| Compound | Symmetry | System | Functional | Remark | Result |
|---|---|---|---|---|---|
| GeCl$_4$ on hydroxylated α-quartz SiO$_2$(0001) with 9.7 geminal (Q2) silanols per nm² | - | 0.70 intact molecules per nm² | ωB97M-V//r2SCAN+rVV10 | the same calculation in r2SCAN+rVV10 missed its lab check | ΔE$_{ads}$ (negative means binding) -0.44 eV |
| gaseous GeH3F | - | name: fluorogermane | ωB97M-V without VV10//ωB97X-D3(BJ) | not checked against measurements | static electronic polarizability (α$_{xx}$ + α$_{yy}$ + α$_{zz}$)/3 4.76 Å³ |
| CH$_2$C(O)CHC(CH$_2$)O adsorbed on the ScSi (010) face terminated by scandium and silicon (c axis shortest, b axis longest) | - | - | rev-vdW-DF2 | this method missed its lab check | formation energy taking CH$_4$(g), H$_2$O(g) and H$_2$(g) as reference states 2.37 eV |
| a-InGaZnO$_4$ (cooling rate 3 K/ps) | - | O atom (neighbours Ga at 1.86 Å (which has 4 O), Zn at 1.98 Å (5 O), Ga at 2.09 Å (6 O), In at 2.39 Å (3 O); 3.49 Å from the defect) at an O vacancy (charge 0; the missing O was bonded to 1 In, 1 Ga and 2 Zn; nearest metals In at 1.5 Å, Ga at 1.8 Å, Zn at 2.2 Å, Zn at 2.7 Å and Ga at 3.5 Å) | r2SCAN with half a core hole | such values missed their lab check; a learned potential made the glass; includes a lasting rearrangement of the glass | change in oxygen K-edge X-ray absorption onset energy from that of the same atom without the defect 0.13 eV; change in oxygen K-edge X-ray absorption centroid energy from that of the same atom without the defect -0.10 eV |
| diamond cubic Si | Fd-3m | Al migration by the interstitial mechanism, path: the lowest for long-range travel, charge +1 | HSE06 | a rival form or path lies close; the same calculation in r2SCAN missed its lab check | pressure derivative of the migration barrier, dE_m/dP 1.6 Å³; lowest slope of migration energy vs. tensile biaxial strain in the (001) plane among hop orientations -12 meV/%; highest slope of migration energy vs. tensile biaxial strain in the (001) plane among hop orientations -12 meV/%; lower limit over orientations of the slope of hopping barrier versus tensile strain, uniaxial loading along [110] -47 meV/%; highest change in migration barrier per unit tensile strain over all orientations, uniaxial stress along [110] 35 meV/% |
| a-Al$_2$O$_3$ slab with 7.2 surface OH per nm² | - | tricarbonyl(cycloheptatriene)molybdenum adsorbed on a full inhibitor layer of butylphosphonic acid (bound by BuPO3H2 + OH* → PC4H10O3* + H2O; 5.4 per nm²), less one molecule per cell,, surface cell area 1.11 nm² | transition-state theory on ωB97M-V//r2SCAN+rVV10 | not checked against measurements; one patch of a glass that a learned potential made; the reference layer relaxed to a lower form; the slab has a lower form; with estimated vibrations | k$_B$ T² d ln k$_{des}$/dT for molecular desorption at 250 °C 0.76 eV; 150 °C rate constant for desorption as the intact molecule, as log10(k/s⁻¹) 8.9; 250 °C rate constant for desorption as the intact molecule, as log10(k/s⁻¹) 10.7; 350 °C rate constant for desorption as the intact molecule, as log10(k/s⁻¹) 11.8 |
| bare W(110) versus amorphous Si$_3$N$_4$ with 4.3 NH$_2$ and 4.3 NH per nm² | - | initial uptake of tetraisopropoxohafnium after the inhibitor acetylacetone (enol) (100 Pa; a full layer wherever it stays), partial pressure of the precursor: 10 Pa | transition-state theory on rev-vdW-DF2//r2SCAN+rVV10 (no better than guessing on published processes) | this method missed its lab check on sticking probabilities; first steps on ideal surfaces, not a film's selectivity; one patch of a glass that a learned potential made; the slab has a lower form; this approach missed its lab check on selectivity; uptake on W(110) may be too high | log10 of the relative uptake rate on W(110) versus Si$_3$N$_4$ at 150 °C -26.8; log10 of the relative uptake rate on W(110) versus Si$_3$N$_4$ at 250 °C -22.2; log10 of the relative uptake rate on W(110) versus Si$_3$N$_4$ at 350 °C -18.7 |
| C | Fd-3m | interstitial Cu | DD-RSH-CAM | a lower state may be missing; a further charge may be stable; this method missed its lab check | maximum stable charge state, q$_{max}$ 1 e; lower end of the stable charge-state range -2 e |
| Cu$_2$O(100) with 5.6 bridging OH/nm² (model of native copper oxide) | - | reaction Ru(C6H6)(chd) → C12H13Ru* + H* (by C-H scission, and then H2O leaves to the gas, taking the surface's OH with it; Ru(C6H6)(chd) = (benzene)(1,3-cyclohexadiene)ruthenium), surface cell area 1.43 nm² | rev-vdW-DF2//r2SCAN+rVV10 | r2SCAN+rVV10 missed its lab check on barriers; a lower path may exist | activation energy from the adsorbed state 1.51 eV; transition-state energy relative to the separated reactants 0.77 eV |
| supported Ru_6 cluster on a single layer of WSe$_2$ | - | most stable configuration found, no reaction with the surface | rev-vdW-DF2 | the same calculation in r2SCAN+rVV10 missed its lab check; rests on an intact structure that is metastable against reacting with the surface; its magnetic state differs between methods | energy required to break up into separate 4- and 2-atom clusters on the surface 4.07 eV |
| gas-phase reaction [GaF3]2 → 2 GaF3 | - | - | CCSD(T)//PBE0-D3(BJ) | - | enthalpy change of dissociation at 298 K 173.2 kJ mol⁻¹ |
| amorphous In-Zn oxide (In:Zn = 1:2) | - | O atom (neighbours Zn at 1.93 Å (which has 3 O), Zn at 2.02 Å (4 O), In at 2.17 Å (6 O), In at 2.31 Å (6 O); 2.81 Å from the defect) at an O vacancy (charge +1; the missing O was bonded to 4 Zn; nearest metals Zn at 1.9 Å, Zn at 1.9 Å, Zn at 2.0 Å, Zn at 2.4 Å and Zn at 3.4 Å) | r2SCAN | not checked against measurements; a learned potential made the glass; it may ionize in a larger cell; this form is never the stable one in HSE06 | oxygen-17 isotropic hyperfine coupling (HFC) -42.3 MHz; smallest-magnitude ¹⁷O A-tensor principal component -35.3 MHz; principal value of A(¹⁷O) with the second-largest magnitude -35.5 MHz; principal value of A(¹⁷O) with the largest magnitude -56.0 MHz |
| gaseous LuOF | - | name: fluorooxolutetium | ωB97M-V//ωB97X-D3(BJ) | - | cation relaxation energy (E$_{relaxed}$ − E$_{neutral}$ geometry) -0.54 eV; change in anion energy upon geometry optimization from the neutral structure -0.09 eV |
| aqueous cleavage of the Si-O bond of Si(CH(CH3)2)(OH)2-OSiH3 (a cluster model of a low-k film or a silane's monolayer) by acid hydrolysis with H3O⁺ | - | microsolvated by 3 extra waters, 1 mol/L etchant, associative route | r2SCAN-D4/SMD//B3LYP-D4 | this method missed its lab check; probably too high, as the hydronium must stay beside the bond | maximum Gibbs energy rise from the reactants or any minimum to a later transition state at 25 °C 94.0 kJ mol⁻¹; log10(k$_{Eyring}$/s⁻¹) per bond at 25 °C with 1 mol/L etchant -3.7 |
| clean NiAl(110) | - | surface Al atom (bonded to 6 Ni and 4 Al, and to F of the adsorbate; 0.1 Å above the adsorbate-free surface's top heavy atom; one of 2 alike) beside reacted F2 (split into 2 × F (on Al)), at a coverage of 1.08/nm² | r2SCAN ΔSCF on r2SCAN+rVV10 geometries | its lab check passed, but had no case like this; other products may be lower | Al 2p3/2 CLS relative to the substrate component 0.51 eV; Al 2p3/2 initial-state shift vs. the substrate line 0.68 eV; ΔBE_final(Al 2p3/2) vs. substrate peak -0.17 eV |
| Ge(110) with a single hydrogen atom chemisorbed on each first-layer germanium atom | - | etch step (*Ge)(*GeH)2GeH + H2O(g) + H2O(g) → (*Ge)(*GeH)GeH(OH) + *GeH2 + H2O(g) (H2O breaking the Ge-Ge chain bond, with a second H2O as the proton's relay), cell area 1.36 nm² | transition-state theory on r2SCAN+rVV10 | this method missed its lab check on barriers | log₁₀ of the surface reaction rate constant k (s⁻¹) from the adsorbed state at 25 °C -22.3; log₁₀ of the surface reaction rate constant k (s⁻¹) from the adsorbed state at 250 °C -9.1; log₁₀ of the surface reaction rate constant k (s⁻¹) from the adsorbed state at 600 °C -2.3 |